{"formula": "η-AuSn4", "sg": "Ccce", "case": "(010) surface, 11.8 Å film", "xc": "HSEsol", "work function φ [eV]": 4.13}
{"formula": "gold difluoride", "sg": "No. 64", "case": "two-dimensional crystal, 1L nanosheet", "xc": "r2SCAN+D4", "work function φ [eV]": 6.53}
{"formula": "Ru5Rh", "sg": "No. 155", "case": "(10-10) slab, slab thickness = 8.1 Å", "xc": "vdW-DF-C09", "work function φ [eV]": 4.39}
{"formula": "Hf2AlN", "sg": "No. 166", "case": "(11-20) slab, slab thickness = 6.3 Å", "xc": "DFT-PBEsol", "work function φ [eV]": 3.34}
{"formula": "Zr2PdAl3", "sg": "No. 194", "case": "(10-10) slab, slab thickness = 4.6 Å", "xc": "DFT-HSE06", "work function φ [eV]": 3.80}
{"formula": "rock-salt chromium nitride", "case": "(001) slab, slab thickness = 18.2 Å", "xc": "DFT-HSE06", "remark": "not the ground state; doubtful: this k-mesh is coarse for a metal", "work function φ [eV]": 4.14}
{"formula": "WRu2Si", "case": "(110) film, about 8 Å thick (on the ordered crystal's own axes), with Co for the outermost Ru", "xc": "DFT-PBEsol", "work function φ [eV]": 4.64}
{"formula": "Sr2MgAu", "sg": "No. 123", "case": "(110) slab, slab thickness = 16.1 Å", "xc": "DFT (LDA)", "work function φ [eV]": 2.84}
{"formula": "Sr4Mg3Ag", "sg": "No. 123", "case": "(110) slab, slab thickness = 8.6 Å", "xc": "DFT (LDA)", "work function φ [eV]": 1.86}
{"formula": "Ru4Co", "case": "(0001) film, about 11 Å thick ({111} on the underlying cubic axes), with Cu for the outermost Ru", "xc": "DFT-HSE06", "remark": "doubtful", "work function φ [eV]": 4.25}
{"formula": "PtPdCu2", "sg": "No. 225", "case": "(110) slab, slab thickness = 6.3 Å", "xc": "DFT-r2SCAN", "work function φ [eV]": 5.22}
{"formula": "Ir6Al2B", "case": "film, in (111) orientation,, about 9 Å thick, orientation given in the ordered crystal's axes, with gallium in place of the outermost aluminum", "xc": "DFT (LDA)", "work function φ [eV]": 5.42}
{"formula": "Ta2Al3", "sg": "No. 43", "case": "(100) slab, slab thickness = 4.6 Å", "xc": "DFT (LDA)", "work function φ [eV]": 4.72}
{"formula": "TiTaMn", "case": "film, in (110) orientation,, thickness ≈ 11 Å, V substituted for the outermost Mn", "xc": "DFT-HSE06", "work function φ [eV]": 5.04}
{"formula": "HfNbWC3", "sg": "No. 156", "case": "(11-20) slab, slab thickness = 6.3 Å", "xc": "DFT-HSE06", "work function φ [eV]": 3.75}
{"formula": "WMoIrAg", "sg": "Pmma", "case": "(001) surface, 9.8 Å film", "xc": "DFT-PBEsol", "work function φ [eV]": 4.33}